Calculated properties

According to v2-sregTM, Fe substituting for Cu in TiCuAl4 in I4/mmm (1 in 4) has a mean density of states in a window of roughly ±0.4 eV centred on EF of 0.759 states/eV per atom, a near-EF spin polarization of 0.16 %, a total spin moment ms of the cell of 1.244 Bohr magnetons and a highest spin moment of any atom of 1.489 Bohr magnetons.
According to PET-OMat-S (machine-learned potential), a substitutional Pd impurity at the Au site (PdAu) in tetragonal AuCu2Zn in I4/mmm, #139 (substituted fraction x = 1/8) has a ΔE_sub of -0.4 eV.
At the DFT-HSE06 level, the (110) surface of orthorhombic Co2Ni2GeSi3 in Fmm2, #42 (6.6-Å-thick slab) shows a mean density of states in a window of roughly ±0.2 eV centred on EF of 0.170 states/eV per atom, a near-EF spin polarization of 7.56 % and a highest spin moment of any atom of 1.595 Bohr magnetons.
At the r2SCAN+SOC level, the (10-11) surface of monoclinic MgZr2 in C2/m, #12 (10.9-Å-thick slab) (remark: doubtful: it includes the strain energy of another functional's geometry) shows an E_surf of 1.4 J/m².